We ran HSE06@PBE on Tl<sub>2</sub>Ga<sub>2</sub>SeTe<sub>3</sub> [No. 42] (uniaxially strained by +1.5% along [100]) and found that its calculated band gap is 0.5 eV.

When In<sub>2</sub>Ga<sub>3</sub>As<sub>5</sub> [No. 5] is calculated with SevenNet-l3i5 (machine-learned potential), the elastic Debye temperature is 254.4 K.